rhombohedral BiTlF6 [R-3]; AM05; elastic Debye temperature 170.2 K